Calculated properties

crystal; case; method; remark; electron affinity [eV]
Hf4Se3Te5; 2D slab; r²SCAN+rVV10; -; 4.8
indium(II) telluride (InTe); 2D slab, using the InSe cell parameters; DFT (LDA); -; 3.9
InGa2TeSe2; sheet, +2% uniaxial strain in its plane, at right angles to a shortest lattice vector; DFT (LDA); doubtful; 4.2
USbAsO6; sheet, +1% biaxial strain in its plane; r²SCAN+D3(BJ)+SOC; doubtful; 4.5
Sb4S3Se3; 2D slab, in-plane ε_xx = ε_yy = +1%; SCAN; doubtful; 4.6
SnMoS4; 2D slab, in-plane ε_xx = ε_yy = +0.8%; optPBE-vdW; -; 6.0
MgCl2; sheet, +0.5% biaxial strain in its plane; DFT (LDA); -; 2.3
WMo2S6; 2D slab, in-plane ε_xx = ε_yy = +3%; rev-vdW-DF2; -; 4.8
Sn2SeTe; 2D slab, in-plane ε_xx = ε_yy = +2.4%; DFT (LDA); -; 4.0
NbSe2Cl2; sheet, +1% uniaxial strain in its plane, at right angles to a shortest lattice vector; DFT-r2SCAN; -; 4.1
WSeTe; 2D slab; DFT-PBEsol; doubtful; 3.2
C3NH5I; 2D slab, using the C3NH5Br cell parameters; r²SCAN+D3(BJ); -; 2.8
indium(II) selenide (InSe); 2D slab; DFT-r2SCAN; -; 4.3
WS2; sheet, +1% biaxial strain in its plane; DFT (LDA); -; 4.1
BiSbTe3; 2D slab, uniaxial strain ε_xx = +2%, x ∥ shortest lattice vector; HSEsol; -; 4.5
WSSe; 2D slab; HSE06@PBE; doubtful; 3.8
indium triiodide (InI3); 2D slab; DFT-r2SCAN; -; 4.5
CrAsS4; 2D slab, using the CrPS4 cell parameters; DFT-r2SCAN; -; 5.4
ScGeBiTe4; 2D slab, in-plane ε_xx = ε_yy = +0.75%; DFT-r2SCAN; doubtful; 5.0
Sn2PtS6; sheet; rSCAN; -; 5.0
HfSn3Se8; 2D slab; DFT-HSE06; -; 5.7
SnCdSe2; sheet; DFT-PBEsol; doubtful; 4.4
plumbous iodide (PbI2); 2D slab, in-plane ε_xx = ε_yy = +1%; WC; -; 4.0
WMoS3Te; 2D slab; DFT-PBEsol; doubtful; 4.5
CdSn5O6; sheet; r²SCAN+rVV10; doubtful; 3.3
Ge2SeTe; 2D slab; DFT (LDA); doubtful; 3.8
Sn2SSe; sheet; DFT-r2SCAN; doubtful: it relaxed to a cell whose proportions differ from the given one's by over 8%; 3.2
stannic sulfide (SnS2); 2D slab; DFT-HSE06; -; 5.0
BiSb3SeTe5; 2D slab, ΔL/L_0 = +4% along the in-plane direction orthogonal to a shortest lattice vector, other dimensions clamped; DFT-r2SCAN; doubtful; 4.5
aluminum chloride oxide (AlOCl); 2D slab, using the VOCl cell parameters; DFT-PBEsol; -; 2.8
Ge2Bi2S5; 2D slab, using the Ge2Bi2Se5 cell parameters; DFT-HSE06; -; 5.5
vanadium oxymonochloride (VOCl); 2D slab; DFT-r2SCAN; -; 5.6